Calculated properties

a 8-µm-thick 2H-AlGaN2 drift layer doped to 1 × 10¹⁶ cm⁻³ was studied in PBEsol, where its energy relative to the constituent binaries equals 7.9 meV/atom.
1 µm of In2AsP, doped to 1e15 cm⁻³ was studied in PBEsol, where its energy relative to the constituent binaries equals 5.9 meV/atom.
Within PBEsol, 2H-GaN (thickness 15 µm, doping 8e15 cm⁻³) is found to have an energy relative to the constituent binaries of 0.0 meV/atom.
In4AsP3 at a strain of +1.8% was studied in PBEsol, where its energy relative to the constituent binaries equals 4.5 meV/atom.
Within PBEsol, GaInAs2 at a strain of +1.7% is found to have an energy relative to the constituent binaries of 20.0 meV/atom.
Within PBEsol, Ga2In2As3P at +0.5% strain is found to have an energy relative to the constituent binaries of 36.4 meV/atom.
1.4 µm of AlGa3As3P, doped to 1e15 cm⁻³ was studied in PBEsol, where its energy relative to the constituent binaries equals 18.3 meV/atom.
Within PBEsol, a 10-µm-thick 2H-AlGa3N4 drift layer doped to 1 × 10¹⁶ cm⁻³ is found to have an energy relative to the constituent binaries of 4.1 meV/atom.
a 1.06 µm GaP region doped to a level of 3 × 10¹⁶ per cm³ was studied in PBEsol, where its energy relative to the constituent binaries equals 0.0 meV/atom.
2H-BP (thickness 20 µm, doping 7e15 cm⁻³) was studied in PBEsol, where its energy relative to the constituent binaries equals 7.2 meV/atom.
Within PBEsol, a 10 µm zinc-blende Al2GaInN4 layer doped at 1×10¹⁶ cm⁻³ is found to have an energy relative to the constituent binaries of 63.4 meV/atom.
Within PBEsol, 20 µm of 4H-C, doped to 4e15 cm⁻³ is found to have an energy relative to the constituent binaries of 9.4 meV/atom.
Within PBEsol, GaIn3As3Sb at a strain of −2% is found to have an energy relative to the constituent binaries of 36.0 meV/atom.
Within PBEsol, 1 µm of Al3InP4, doped to 1e15 cm⁻³ is found to have an energy relative to the constituent binaries of 8.6 meV/atom.